Calculated properties

* NbSi5C6 (P3m1): PET-OMat-S (machine-learned potential) G_Hill 63.29 GPa, E_VRH 171.7 GPa, single-crystal elastic constant C11 404.7 GPa, single-crystal elastic constant C12 98.01 GPa, single-crystal elastic constant C13 81.69 GPa, single-crystal elastic constant C33 459.2 GPa
* BaSeO (Cc, monoclinic): MACE-MPA-0 (machine-learned potential) (remark: doubtful: it relaxed to a cell whose proportions differ from the given one's by over 8%) G_Hill 15.36 GPa, E_VRH 40.33 GPa, polycrystalline Poisson's ratio ν (Hill average) 0.313, polycrystalline longitudinal elastic wave velocity v_l 3.407 km/s, aggregate shear-wave velocity V_S 1.778 km/s, Debye temperature (elastic) 198.8 K